Calculations on the etch step COF2(g) → COF (near the surface, with no covalent bond to it) + F (on 3 Mo) (COF2 breaking its C-F bond) on MoS₂ monolayer missing one top S in every 16 (1.40 nm² cell) with r²SCAN+rVV10 (remark: charges from the smooth valence density) yield a transition-state Bader charge q of the reacting molybdenum atom of 1.25 e, a transition-state Bader charge q of the reacting sulfur atom of -0.66 e, a transition-state Bader charge q of the reacting carbon atom of 1.96 e and a transition-state Bader charge q of the reacting fluorine atom of -0.64 e.